DFT results

When CaZnBi2 (space group P4/nmm) is calculated with r²SCAN+rVV10 (remark: with spin-orbit coupling), the energy above competing phases is 54 meV/atom.
We ran r²SCAN+rVV10 on SrBe3O4 (space group P-62c) and found that its shear modulus is 85 GPa and its Young's modulus is 215 GPa.
When the ordered Cd<sub>0.8</sub>Zn<sub>0.2</sub>Se (11-23) surface (space group R3m) is calculated with r²SCAN+rVV10, the surface energy is 0.55 J/m2.
We ran DFT-r2SCAN on TiPtO<sub>4</sub> (space group I4<sub>1</sub>md) and found that its shear modulus is 88 GPa and its Young's modulus is 236 GPa.